| compound | symmetry | case | method | remark | result |
|---|---|---|---|---|---|
| F/Mo(100) with 10.1 F atoms nm⁻² adsorbed on the originally clean surface | - | 0.79 nm² cell | rev-vdW-DF2//r²SCAN+rVV10 | r2SCAN+rVV10 missed its lab check on level shifts; r2SCAN+rVV10's magnetism here may be an artefact | surface work function 5.99 eV; Φ(modified) − Φ(unmodified) 1.63 eV |
| an adlayer of Me-amd on Al/Ni-terminated NiAl(110) | - | 0.94 nm² cell, Me-amd: N,N'-dimethylacetamidinate | rev-vdW-DF2 | the surface itself rearranges; a forced packing, past saturation | work function at a coverage of 5.3 per nm² 3.15 eV; layer-averaged Bader charge of the adsorbates at a surface density of 5.3 nm⁻² -0.85 e |
| Cl/Cu(110) with 11.2 Cl atoms nm⁻² adsorbed on the originally clean surface | - | 0.72 nm² cell | RPBE//r²SCAN+rVV10 | a rebuilt layer, which a real surface needn't reach; r2SCAN+rVV10 missed its lab check on level shifts | surface work function 5.78 eV; Φ(modified) − Φ(unmodified) 1.48 eV |
| Ru | P63/mmc | unsupported Ø 0.44 nm nanowire with [2-1-10] axial orientation, made, 3 atoms per repeat | PBEsol on rescaled r²SCAN geometries | this method missed its lab check on elements' work functions | WF 4.40 eV |